Simulation summary

## Ga-doped Zn2SnO4 (P4122), 12.5% Ga_Zn, 3.1×10²¹ cm⁻³, neutral dopants periodically arranged on sites of symmetry 2 with 6-fold oxygen coordination, undoped lattice constants from r2SCAN, SOC omitted
HSE06 on r²SCAN geometries results
remark: this method missed its lab check; another form is close in energy, and other methods may prefer it
rise of the absorption edge (undoped host with as many electrons in rigid bands): 1.940 eV
optical effective mass (undoped host with as many electrons in rigid bands): 0.567 m_e
unscreened plasma energy (undoped host with as many electrons in rigid bands): 2.74 eV

## α-phase AlF3(11-20), reaction AlBr* + F* + HBr(g) → AlBr2* + HF(g) at a top Al atom (originally bonded to 5 F), 1.39 nm² slab cell
HSE06-D3(BJ)//r²SCAN+rVV10 results
remark: not checked against measurements; a state may be metastable
reaction energy of the ligand's uptake: 0.68 eV

## superlattice of alternating rutile TiO2 and GeO2 layers in the (101) orientation, P21/c, 2:2 cation planes per period, zero-stress geometry, ideal rutile frame, monodomain, fixed strain, 0 K
GGA-PBEsol results
remark: the same calculation in r2SCAN+rVV10 missed its lab check; undoped rutile TiO2 comes out much too soft
lowest principal static permittivity: 24.6
middle principal static permittivity: 29.6
highest principal static permittivity: 39.2

## monoclinic HfO2 [P21/c], S on O's site next to Ta on Hf's site, charge -1, spin 1, on the O site with 3 Hf at a mean 2.08 Å, about C1 symmetry, nucleus: Ta with 6 O at 2.14 to 2.24 Å and 1 S at 2.33 Å, part of the defect and with the most spin
r²SCAN on HSE06 geometries results
remark: transition-metal guests' couplings missed their lab check; the orbital term is left out, and may be large; the isotropic part lacks core polarization; in a test radical the isotropic part was over 25% off the all-electron value
axial ¹⁸¹Ta hyperfine coupling b (A∥ = a + 2b): 17.1 MHz

## alpha-Al2O3 [R-3c, no. 167], substitutional rhodium impurity at the aluminum site, charge -1, spin 1/2, about C1 symmetry, nucleus: Al with 6 O at 1.82 to 2.03 Å, 2.76 Å from the atom with the most spin
r²SCAN on HSE06 geometries results
remark: the isotropic part lacks core polarization
isotropic ²⁷Al hyperfine coupling a: -4.70 MHz
axial ²⁷Al hyperfine coupling b (A∥ = a + 2b): 0.75 MHz

## amorphous InZnO_x (In/Zn = 1/2), H atom (neighbours Zn at 1.64 Å (which has 3 O), In at 1.89 Å (4 O), In at 2.45 Å (4 O); nearest O at 2.66 and 2.93 Å) at an O vacancy holding one H (charge +1; as H on metal; the missing O was bonded to 2 In and 1 Zn; nearest metals Zn at 1.8 Å, In at 2.0 Å, In at 2.3 Å, In at 3.2 Å and Zn at 3.5 Å)
HSE06 on r²SCAN geometries results
remark: such values missed their lab check, which had only other elements; a learned potential made the glass
quadrupole coupling C_Q of ²H: 0.053 MHz
field-gradient asymmetry η: 0.80

## PtAl2 [Fm-3m], V on Al's site
optB86b-vdW on r²SCAN geometries results
remark: not checked against measurements
solution energy (against bulk V and bulk Al): 1.63 eV

## amorphous InZnO_x (In/Zn = 1/3), Zn atom (bonded to 4 O at 1.89 to 2.05 Å), quenched structure 7, no defects
r²SCAN with semicore states results
remark: such values missed their lab check; a learned potential made the glass
quadrupole coupling C_Q of ⁶⁷Zn: -22.9 MHz

## bare TiN (100) substrate, surface Ti atom (bonded to 5 N and H; 0.1 Å below the adsorbate-free surface's top heavy atom; one of 3 alike) beside the adsorbed product of the step SiH3(NSi2H6) → SiH3* + NSi2H6*, surface coverage 0.86 nm⁻²
r²SCAN ΔSCF on r²SCAN+rVV10 geometries results
remark: its lab check passed, but had no case like this; the program warned about the relaxation's electronic state; the product may have lower forms
core-level Ti 2p3/2 binding-energy shift (relative to the substrate's own line): 0.04 eV
initial-state part of the Ti 2p3/2 shift (relative to the substrate's own line): 0.07 eV
final-state (screening) part of the Ti 2p3/2 shift (relative to the substrate's own line): -0.03 eV

## amorphous GaZnO_x (Ga/Zn = 1/5), Zn atom (bonded to 4 O; 3.98 Å from the defect) at an O vacancy (charge +2; the missing O was bonded to 1 Ga and 2 Zn; nearest metals Zn at 2.2 Å, Zn at 2.3 Å, Ga at 2.7 Å, Ga at 3.1 Å and Zn at 3.3 Å)
HSE06 on r²SCAN geometries results
remark: such values missed their lab check; a learned potential made the glass; includes a lasting rearrangement of the glass
quadrupole coupling C_Q of ⁶⁷Zn: 27.2 MHz

## amorphous HfOF2 (a-HfOF2), reaction Hf* + 4 F* + HI(g) → Hf vacancy + HfF3I(g) + HF(g) at a top Hf atom (originally bonded to 6 F), 1.39 nm² slab cell
RPBE//r²SCAN+rVV10 results
remark: r2SCAN+rVV10 missed its lab check on which materials etch; one site of one small amorphous model
overall reaction energy per atom removed: 1.11 eV

## HfO4Si [I41/amd, no. 141], migration of the indium interstitial, path: the lowest for long-range travel along one line, charge +1
r²SCAN results
remark: a rival form or path lies close; not checked against measurements
migration barrier at a hydrostatic volume change of -1.5%: 0.178 eV
migration barrier at a hydrostatic volume change of +1.5%: 0.179 eV
migration barrier at -2% biaxial strain in the (001) plane: 0.161 eV
migration barrier at +2% biaxial strain in the (001) plane: 0.178 eV
migration barrier at -1% strain under uniaxial stress along [100] in the most favourable orientation: 0.278 eV
migration barrier at +1% strain under uniaxial stress along [100] in the most favourable orientation: 0.293 eV